According to PBEsol, Pt2GaSb in Pmn2_1, #31 has a formation energy of -0.52 eV/atom. At the PBE level, BaLaCu2O6 in P4/mmm, #123 shows a bulk modulus of 143 GPa.